Calculated properties

formula & space group & system & method & remark & result \\
\hline
junction formed by inserting 4 atomic layers of (110)-oriented bcc tungsten between two (110) faces of bcc molybdenum & - & stack given from the bottom up, maximum strain 0.4%, parallel close-packed rows & r2SCAN & this method missed its lab check; an idealized interface & work of adhesion (between the W and the upper Mo) 6.55 J/m² \\
thiophene adsorbed on bare Cu(111) & - & molecular adsorption, coverage 1.14 nm⁻² & r²SCAN+rVV10 & this method missed its lab check & adsorption energy (negative if bound) -0.83 eV \\
otherwise H-covered Si(110) & - & band of the symmetric Si-H stretch of SiH3 bonded to Ge (2 modes per cell) at the reacting site after the step Si2H6(g) → SiH3* + SiH3* (at two bonded surface atoms (bare Ge and bare Ge)), 1.3 nm² cell & r²SCAN+rVV10 & the product may have lower forms & mean length of the stretching bonds 1.486 Å; Cartesian force constant between the bond's two atoms (along the bond) 16.5 eV/Å² \\
gas-phase reaction Si(vinyl)(OMe)3 → SiH(OMe)3 + C2H2 & - & - & ωB97M-V//PBE0-D3(BJ) & not checked against measurements & activation enthalpy at 298 K (one step) 374.3 kJ/mol; Gibbs energy of activation at 298 K and 1 bar (one step) 379 kJ/mol; Gibbs energy of activation at 500 K and 1 bar (one step) 380 kJ/mol; Gibbs energy of activation at 700 K and 1 bar (one step) 379 kJ/mol \\
diamond-cubic Ge & Fd$\bar{3}$m & Ta$_\text{Ge}$ center, defect charge -1, spin moment 2 μ$_B$, concentration 1·10²⁰ cm⁻³, neglecting scattering by free electrons and holes & r²SCAN + T-matrix and Boltzmann transport & this method missed its lab check on dopants that give free carriers; leaves out scattering by the defect's spin or reorientation & lattice thermal conductivity at 200 K 46.6 W/(m K); lattice thermal conductivity at 400 K 27.0 W/(m K); lattice thermal conductivity at 600 K 19.1 W/(m K) \\
β-Si$_3$N$_4$(0001) surface with 6.0 NH$_2$ and 6.0 NH groups per nm² & - & surface N atom (bonded to 2 H and Si, and to Ti of the adsorbate; donating an H bond to N; 0.1 Å above the adsorbate-free surface's top heavy atom) beside intact adsorbed Ti(OiPr)4, adsorption density 0.67 nm⁻² & PBEsol ΔSCF on r²SCAN+rVV10 geometries & its lab check passed, but had no case like this & core-level N 1s binding energy (from the vacuum level of the adsorbate-free surface, calibrated to one measured line) 402.22 eV; core-level N 1s binding-energy shift (relative to the substrate's own line) 1.67 eV \\
N* adlayer on C54-TiSi$_2$(131) (Si/Ti termination, a < b < c) & - & A = 1.11 nm² & RPBE//rev-vdW-DF2 & not checked against measurements & mean formation energy per adsorbate (0.9 per nm², against N2(g)) -1.19 eV; mean formation energy per adsorbate (3.6 per nm², against N2(g)) -0.99 eV \\
cubic AlAs & - & H$_\text{i}$ center, charge -1, C2v symmetry, local vibrational mode: the highest of 4 & RPBE at r²SCAN's lattice & the cell may be too small & harmonic wavenumber (64-site cell, one k-point) 1098 cm-1 \\
adsorbed RuH$_2$(PF$_3$)$_2$ on Al-terminated RuAl(100) & - & - & r²SCAN+rVV10//rev-vdW-DF2 & the same calculation in rev-vdW-DF2 missed its lab check; some starts fell apart, so it may be short-lived & formation energy (against Ru(s), HF(g), PH3(g) and H2(g)) -7.46 eV \\
hexagonal Al$_5$W & P6$_3$22 & - & PBEsol + Boltzmann transport & the same calculation in r2SCAN missed its lab check & phonon-limited resistivity at 295 K (along a) 9.91 μΩ cm; phonon-limited resistivity at 295 K (along c) 15.0 μΩ cm; phonon-limited resistivity at 295 K (averaged over directions) 11.2 μΩ cm \\
α-cristobalite SiO$_2$(101) with 4.9 single Si-OH groups per nm² & - & etch step (*O)3Si(OH) + HF(g) + H2O(g) → (*O)2SiF(OH) + *OH + H2O(g) (HF breaking the Si-O back bond, with H2O as the proton's relay), cell area 1.63 nm² & HSE06-D3(BJ)//r²SCAN+rVV10 & r2SCAN+rVV10 missed its lab check on barriers & activation barrier (from the adsorbed state) 1.23 eV; transition-state energy (relative to the separated reactants) -0.06 eV; reverse barrier (from the adsorbed products) 0.37 eV \\
amorphous HfO$_2$ with 6.7 OH per 100 Å² of surface & - & reaction O-H* + Hf(MeCp)2Me2 → O-Hf(MeCp)2Me* + CH4 (Hf(MeCp)2Me2 = dimethylbis(methylcyclopentadienyl)hafnium) at a full inhibitor layer of butanethiol (bound by BuSH + OH* → C4H9S* + H2O; 3.3 per nm²), surface cell area 1.19 nm², p = 10 Pa & transition-state theory on ωB97M-V//r²SCAN+rVV10 & not checked against measurements; a surface atom is drawn up, over an unknown barrier; an unconfirmed saddle; one patch of a glass that a learned potential made; with estimated vibrations & log10 of the rate constant of the reaction from the adsorbed state in s⁻¹ (250 °C) -10.8 \\